DFT results

When ScHfNO₂ in I2₁2₁2₁ (-1% isotropic strain within the (001) plane) is calculated with HSE06, the calculated lowest direct band-gap energy E_dir is 4.167 eV, the mh* (harmonic average over directions) is 0.880 m0, the strain energy is 3.503 meV atom⁻¹ and the mean in-plane normal stress in the tension-positive convention is -4.444 GPa. When ZrVSnS₆ in P3m1 is calculated with rev-vdW-DF2, the maximum atom-resolved spin moment is 1.141 μB.